Calculations on Al_In in Ba2AuInO4 (space group P4/mmm) (1 in 4) with PET-OMat-S (machine-learned potential) yield a substitution energy of -3.5 eV.